formula  space group  method  result
Cs2BiPaO6  Fm-3m  r2SCAN  calculated smallest direct gap 1.45 eV; calculated Eg (with SOC) 1.15 eV
W2Fe3Co  P63/mmc  r2SCAN  DOS at EF with SOC 0.79 per eV per atom; cohesive energy per atom with spin-orbit coupling (SOC) 5.49 eV/atom
CuInSTe  R3m, no. 160  r2SCAN+rVV10  DOS at EF with SOC 0.19 per eV per atom
La4N2Te2S  C2/m  r2SCAN+rVV10  ∂Eg/∂p -43.9 meV/GPa; calculated V(dE_g/dV) 2.51 eV; calculated change in the smallest direct energy gap per unit volumetric strain 2.51 eV; B 57.2 GPa